Computed values

[DD-PBE0 on HSE06 geometries] bixbyite In2O3, F_i-H_i, charge +1, spin 1/2, about C1 symmetry, nucleus: H with 1 O at 0.98 Å, part of the defect, 7.64 Å from the atom with the most spin (remark: the defect's images may have set the spin's place): A_iso(¹H) = -0.04 MHz, ¹H dipolar hyperfine coupling T (A∥ = a_iso + 2T) = 0.39 MHz, spin density integrated over the atom's Voronoi cell = 0.000 electrons
[r²SCAN] Rh [Fm-3m], free-standing (110) slab, 1.21 nm thick,, slab of 9 atomic layers, ordered F adlayer (9.8 atoms/nm²) on the top surface (remark: not checked against measurements; magnetic here, unlike the bulk, perhaps spuriously): energy of adsorption per fluorine atom from 1/2 F2, negative when bound, neglecting zero-point vibrations = -2.78 eV
[GGA-PBEsol] α-cristobalite SiO2(101) with a single-silanol density of 4.9 nm⁻², band of the O-H stretch of hydrogen-bonded OH bonded to Hf and Si (one mode per cell) at the reacting site before the step O-HfCl3* + MeOH → O-HfCl2(OMe)* + HCl (earlier: HfCl4 binds at O-H and loses Cl as HCl), lateral cell size 1.6 nm² (remark: such values missed their lab check in r2SCAN+rVV10): harmonic vibrational wavenumber ν̃ = 3267 cm⁻¹
[ωB97M-V/C-PCM//B3LYP-D4] Si–Ge bond cleavage in Si(GeH3)(OH)F-GeH3 (a cluster model of SiGe) by F⁻ in aqueous solution, with 3 extra explicit water molecules and 1 M etchant, via an associative route (remark: this method missed its lab check; ωB97M-V's barriers for Ge and SiGe are far above those from measured etch rates): overall free-energy barrier ΔG‡ (25 °C, largest climb from the reactants or any earlier minimum) = 22.3 kJ mol⁻¹, log10 of the Eyring rate constant per bond (s⁻¹) at 25 °C and 1 M etchant = 8.9
[r2SCAN with half a core hole] amorphous phase of In-Ga-Zn-O with 5:1:6 cation stoichiometry, O atom (neighbours Ga at 1.90 Å (which has 4 O), Zn at 2.07 Å (4 O), Zn at 2.19 Å (4 O), In at 2.28 Å (5 O)), non-defective cell, melt-quench realization 5, spectrum broadened by 1 eV, photon energies calibrated using the experimental ZnO peak (remark: not checked against measurements; a learned potential made the glass): O K-edge peak absorption cross section (single peak) = 1.32 Mb
[rev-vdW-DF2//r2SCAN+rVV10] initially bare In0.5Ga0.5As(110), after adsorbing 11.0 Cl per nm², removal of one surface atom as InCl3(g), 1.46 nm² cell (remark: not checked against measurements; a rebuilt layer, which a real surface needn't reach; an upper bound; the alloy is an ordered stand-in): lowest-energy removal cost among the sites examined, any ligands taken off the surface = 1.13 eV
[optB88-vdW//rev-vdW-DF2] AlH(CH3)2F adsorbed on the Al/Ru-terminated RuAl(110) surface (remark: the same calculation in rev-vdW-DF2 missed its lab check): reaction energy to form it from solid aluminum and gaseous CH4, HF and H2 = -2.06 eV
[LDA] 4-layer GaSe slab stacked AbbA BaaB AbbA BaaB from bottom to top, atomic planes listed from the bottom, A/B/C for anions and a/b/c for cations (remark: not checked against measurements): lattice const. (fixed to the 1L value) = 3.706 Å, potential step (top vacuum minus bottom vacuum) = 0.0 mV, out-of-plane polarization P_2D (positive upward) = 0.000 pC/m